Calculated properties

Ir8 Ru1(110) surface [I4/mmm], 17.2 Å thick layer by DFT (PBEsol) -> E_surf 3.3 J m⁻²
Fe4Al3 [I4/mmm], (001) surface, 9.8 Å film by MEAM (force field) -> E_surf 1.4 J m⁻²
Hg1 Mg1 Tl1 Y1(110) surface [F-43m], 10.2 Å thick layer by SevenNet-0 (machine-learned potential) -> E_surf 0.5 J m⁻²
In1 Ni2 Sc2(100) surface [P4/mbm], 7.1 Å thick layer by PET-MAD-S 1.6 (machine-learned potential) -> E_surf 1.6 J m⁻²
H1 Na1 Sb2 Sr3(100) surface [Immm], 7.1 Å thick layer by DFT (PBEsol) -> E_surf 0.9 J m⁻²
Ni2 Ti2 Zn3(10-11) surface [R-3m], 10.7 Å thick layer by HSE06 hybrid DFT (remark: doubtful: it includes the strain energy of another functional's geometry) -> E_surf 2.1 J m⁻²
Al1 Ti8(001) surface [I4/mmm], 7.9 Å thick layer by HSE03 (remark: doubtful: it includes the strain energy of another functional's geometry) -> E_surf 1.9 J m⁻²
Ir5 Mo1 V4(110) surface [P4/mmm], 5.8 Å thick layer by r2SCAN+SOC (remark: doubtful: it includes the strain energy of another functional's geometry) -> E_surf 3.3 J m⁻²
Cd4 Mg1 S5(100) surface [I-4m2], 8.2 Å thick layer by PBEsol+D3(BJ) (remark: doubtful: it includes the strain energy of another functional's geometry) -> E_surf 0.7 J m⁻²
TiTaNb2C3 [R3m], (11-20) surface, 4.7 Å film by HSE03 (remark: doubtful: it includes the strain energy of another functional's geometry) -> E_surf 3.5 J m⁻²
Ag7In3 [C2/m], (100) surface, 14.6 Å film by HISS (remark: doubtful: it includes the strain energy of another functional's geometry) -> E_surf 0.8 J m⁻²
lutetium polonide(110) surface [Fm-3m], 8.7 Å thick layer by PET-MAD-S 1.6 (machine-learned potential) -> E_surf 0.6 J m⁻²
Bi2 Ca1 Nb1 O8(010) surface [Cmmm], 10.7 Å thick layer by DFT (PBEsol) -> E_surf 0.5 J m⁻²
As1 Au1 Sr1(11-20) surface [P-6m2], 8.9 Å thick layer by r2SCAN meta-GGA -> E_surf 0.8 J m⁻²
Al1 Rh1 Ru1 Si1(110) surface [F-43m], 10.4 Å thick layer by DFT-LDA (remark: doubtful: it includes the strain energy of another functional's geometry) -> E_surf 1.9 J m⁻²
Cu2 Ni5 Ti1(100) surface [I4/mmm], 9.0 Å thick layer by r2SCAN+rVV10 -> E_surf 2.7 J m⁻²